First-principles data

Q: What does r²SCAN give for B solute in Ni at 600 K?
A: The Gibbs free energy of grain boundary segregation is -1.61 eV, the minimum segregation energy is -1.83 eV and the misfit volume ΔV is 8.06 Å³.

Task: estimate the r²SCAN result for C solute in Ag at 900 K.
Answer: Gibbs free energy of grain boundary segregation -0.119 eV, minimum segregation energy -0.491 eV and misfit volume ΔV 10.6 Å³

Q: What does r²SCAN give for Se solute in Cu at 650 K?
A: The Gibbs free energy of grain boundary segregation is -0.807 eV, the minimum segregation energy is -1.11 eV and the misfit volume ΔV is 7.65 Å³.

Task: estimate the r²SCAN result for Ir solute in Ag at 800 K.
Answer: Gibbs free energy of grain boundary segregation -0.00700 eV, minimum segregation energy -0.012 eV and misfit volume ΔV -4.50 Å³

Q: What does r²SCAN give for I solute in Ni at 600 K?
A: The Gibbs free energy of grain boundary segregation is -1.19 eV, the minimum segregation energy is -1.37 eV and the misfit volume ΔV is 10.6 Å³.

Task: estimate the r²SCAN result for Sn in Cu at 400 K.
Answer: Gibbs free energy of grain boundary segregation -0.634 eV, minimum segregation energy -1.01 eV and misfit volume ΔV 10.6 Å³

Q: What does r²SCAN give for N solute in Ag at 750 K?
A: The Gibbs free energy of grain boundary segregation is -0.194 eV, the minimum segregation energy is -0.578 eV and the misfit volume ΔV is 11.4 Å³.

Q: What does r²SCAN give for C in Al at 850 K?
A: The Gibbs free energy of grain boundary segregation is -0.461 eV, the minimum segregation energy is -0.771 eV and the misfit volume ΔV is 6.55 Å³.

Task: estimate the r²SCAN result for Hg solute in Ni at 600 K.
Answer: Gibbs free energy of grain boundary segregation -0.817 eV, minimum segregation energy -1.20 eV and misfit volume ΔV 9.51 Å³

Task: estimate the r²SCAN result for Mg solute in Cu at 400 K.
Answer: Gibbs free energy of grain boundary segregation -0.484 eV, minimum segregation energy -0.618 eV and misfit volume ΔV 5.38 Å³

Task: estimate the r²SCAN result for Nb solute in Cu at 600 K.
Answer: Gibbs free energy of grain boundary segregation -0.705 eV, minimum segregation energy -0.826 eV and misfit volume ΔV 8.15 Å³

Task: estimate the r²SCAN result for V solute in Cu at 800 K.
Answer: Gibbs free energy of grain boundary segregation -0.325 eV, minimum segregation energy -0.405 eV and misfit volume ΔV 3.91 Å³

Q: What does r²SCAN give for Pb in Ni at 600 K?
A: The Gibbs free energy of grain boundary segregation is -1.08 eV, the minimum segregation energy is -1.44 eV and the misfit volume ΔV is 11.8 Å³.

Q: What does r²SCAN give for Al solute in Ag at 900 K?
A: The Gibbs free energy of grain boundary segregation is -0.172 eV, the minimum segregation energy is -0.236 eV and the misfit volume ΔV is -2.46 Å³.

Task: estimate the r²SCAN result for Al in Cu at 850 K.
Answer: Gibbs free energy of grain boundary segregation -0.149 eV, minimum segregation energy -0.232 eV and misfit volume ΔV 2.64 Å³

Task: estimate the r²SCAN result for Y solute in Ni at 600 K.
Answer: Gibbs free energy of grain boundary segregation -1.66 eV, minimum segregation energy -1.85 eV and misfit volume ΔV 13.6 Å³

Q: What does r²SCAN give for Se in Ni at 600 K?
A: The Gibbs free energy of grain boundary segregation is -0.925 eV, the minimum segregation energy is -1.21 eV and the misfit volume ΔV is 4.75 Å³.

Task: estimate the r²SCAN result for Cd solute in Ni at 600 K.
Answer: Gibbs free energy of grain boundary segregation -0.760 eV, minimum segregation energy -1.06 eV and misfit volume ΔV 8.14 Å³

Q: What does r²SCAN give for O solute in Cu at 550 K?
A: The Gibbs free energy of grain boundary segregation is -0.853 eV, the minimum segregation energy is -1.21 eV and the misfit volume ΔV is 11.5 Å³.

Q: What does r²SCAN give for Sc solute in Cu at 400 K?
A: The Gibbs free energy of grain boundary segregation is -0.869 eV, the minimum segregation energy is -0.983 eV and the misfit volume ΔV is 9.34 Å³.

Q: What does r²SCAN give for Cd solute in Ag at 550 K?
A: The Gibbs free energy of grain boundary segregation is -0.090 eV, the minimum segregation energy is -0.148 eV and the misfit volume ΔV is 2.56 Å³.

Q: What does r²SCAN give for Sn in Al at 600 K?
A: The Gibbs free energy of grain boundary segregation is -0.684 eV, the minimum segregation energy is -0.892 eV and the misfit volume ΔV is 11.1 Å³.

Task: estimate the r²SCAN result for In solute in Cu at 700 K.
Answer: Gibbs free energy of grain boundary segregation -0.553 eV, minimum segregation energy -0.925 eV and misfit volume ΔV 9.81 Å³